Computed values

the gas-phase reaction AsH2(SiMe3) → AsH2 + SiMe3 was studied in a collision-limit estimate on ωB97M(2)//PBE0-D3(BJ) (remark: not checked against measurements), where its common logarithm of an upper bound on the high-pressure-limit rate constant in s⁻¹ at 200 °C equals -14.4, its common logarithm of an upper bound on the high-pressure-limit rate constant in s⁻¹ at 300 °C equals -8.8 and its common logarithm of an upper bound on the high-pressure-limit rate constant in s⁻¹ at 400 °C equals -4.9.
near-interfacial V_O defect containing 2 added H atoms, a-HfO2 on a-SiO2 (0.3 Å into the a-HfO2 from interface 1) was studied in TASK (remark: one site in one model; a metastable level in HSE06; the same calculation in HSE06 missed its lab check), where its thermodynamic charge-state transition energy (+2/+1) measured from the valence band top of amorphous HfO2 equals 3.91 eV and its thermodynamic charge-state transition energy (-1/-2) measured from the valence band top of amorphous HfO2 equals 3.84 eV.
wurtzite AlN doped with 33.3% La on the cation sites ((0001) film, equibiaxial strain +2%, one SQS realization, cell contents Al32La16N48) was studied in GGA-PBEsol (remark: not checked against measurements), where its open-circuit LA velocity along c, v_L^D equals 6.86 km s⁻¹.
gaseous Hf(OH)3⁺ (singlet, cation of: trihydroxohafnium) was studied in ωB97X-D3(BJ), where its zero-point energy E_ZP equals 1.067 eV, its ω_min (harmonic) equals 103 cm⁻¹ and its highest harmonic frequency ω_max equals 3940 cm⁻¹.